Simulation summary

crystal & symmetry & case & functional & result \\
\hline
MgCl₂ & P4₂/mnm, no. 136 & - & PBE & electron band mass 0.36 m0 \\
TaRuBa₂O₆ & Fm-3m, no. 225 & - & CHGNet 0.3.0 (machine-learned potential) & lowest q = 0 optical phonon frequency ν_opt (minus sign if imaginary) -35.04 1/cm \\
AuBr & P4₂/ncm, no. 138 & -0.8% biaxial strain in the (001) plane & PBE+D3(BJ) & E_strain 0.362 meV per atom; mean in-plane stress (negative in compression) -0.245 GPa \\
Hf₂Nb₃C₂N₃ & Imm2, no. 44 & - & r2SCAN & formation energy per atom -1.26 eV atom⁻¹ \\
NiSnBr₄ & - & nanosheet, on the lattice of CoNiBr4 & WC & work function φ 5.21 eV \\
Sn₂SiGe₃ & P3m1, no. 156 & - & PBEsol & formation energy per atom 0.07 eV atom⁻¹ \\
Zn₆Co₁₁B₆ & Pmmm, no. 47 & - & PBE & unit-cell parameter a 2.692 Å; lattice parameter b 7.984 Å; length of lattice vector c 10.72 Å \\
pyrochlore Zr₂Lu₂O₇ & - & - & r²SCAN+rVV10 & average volume per atom 12.7 Å³ per atom \\